According to MACE-MPA-0 (machine-learned potential), trigonal AuCu5I6 (P3m1) has a Voigt–Reuss–Hill shear modulus of 11.60 GPa, a modulus of elasticity (Hill average) of 31.56 GPa, a single-crystal elastic constant C11 of 51.62 GPa, a single-crystal elastic constant C12 of 30.11 GPa, a single-crystal elastic constant C13 of 27.36 GPa and a single-crystal elastic constant C33 of 66.51 GPa.
Experiment gives unstrained SrTiO3 (cubic perovskite) a smallest direct gap of 3.75 eV (298 K, Gamma-Gamma). According to GGA-PBE, hexagonal SrTiO3 (P6_3/mmc) (+2.4% biaxial strain in the (0001) plane) has a calculated lowest direct bandgap of 1.680 eV.
In the lab, SnS2 (P-3m1) shows a band gap of 2.1 eV (n-type). At the GW (G0W0 from PBE) level, tetragonal SnS2 (I-42d) shows a calculated band gap E_g of 2.66 eV.
At the GGA-PBE level, monoclinic Nb2TiVS8 (Cm) (+3% biaxial strain in the (001) plane) shows a net spin moment of 0.13 Bohr magnetons per atom.
At the rev-vdW-DF2 level, hexagonal HS (P6_3mc) shows an enthalpy of formation of 0.23 eV/atom.
At the r2SCAN meta-GGA level, hexagonal MoP (-2.4% biaxial strain in the (0001) plane, other dimensions held) shows a density of states within about 0.2 eV of the Fermi energy of 0.333 states/eV per atom, a ⟨v_F⟩ of 6.986 10⁵ m/s, a strain energy E_s of 26.77 meV per atom and a half-trace of the in-plane stress tensor (compression negative) of -12.96 GPa.
According to r2SCAN meta-GGA, monoclinic Fe3CoB4 (Pm) has a net spin moment of 0.67 Bohr magnetons per atom.
At the DFT-LDA level, Al6TeO12 (R-3) shows a conduction-band effective mass of 0.57 m_e.
According to PET-MAD-S 1.6+D3(BJ) (machine-learned potential), In4Se3S (P3m1) (P3m1 order with 0% unlike pairs) has a mean atomic volume of 28.4 Å3/atom.
At the PET-MAD-S 1.6 (machine-learned potential) level, trigonal PtPdTe2Se2 (P3m1) (+3% uniaxial strain along [11-20]) shows a strain energy E_s of 5.762 meV per atom and a uniaxial stress (+ tensile, − compressive) of 2.676 GPa.
At the PET-MAD-S 1.6 (machine-learned potential) level, tetragonal Mg2SnPCl3 (P4/mmm) shows a Voigt–Reuss–Hill shear modulus of 27.13 GPa, a modulus of elasticity (Hill average) of 69.06 GPa, a single-crystal elastic constant C11 of 110.8 GPa, a single-crystal elastic constant C12 of 27.70 GPa, a single-crystal elastic constant C13 of 22.03 GPa and a single-crystal elastic constant C33 of 92.65 GPa.
According to GGA-PBEsol, monoclinic Cd6ZnS7 (Cm) (+2.25% shear strain between [100] and [010]) has a hole conductivity effective mass (directional harmonic mean) of 0.303 m_e, a strain energy E_s of 1.028 meV per atom and a shear stress τ of 0.608 GPa.
At the GGA-PBE level, rhombohedral SrTi2HfO6 (R32) (at 1.5 GPa) shows a mean atomic volume of 11.8 Å3/atom.
According to GGA-PBE, hcp Au (P63/mmc) (-0.5% biaxial strain in the (11-20) plane) has a (11-20) out-of-plane strain of 1.060 %.
At the r2SCAN meta-GGA level, V6CN2 (P312) (on the lattice of Ta6CN2) shows a density of states within about 0.2 eV of the Fermi energy of 0.732 states/eV per atom.
According to GGA-PBE, Y2CoMnO6 (P-6m2) has a mean atomic volume of 12.5 Å3/atom.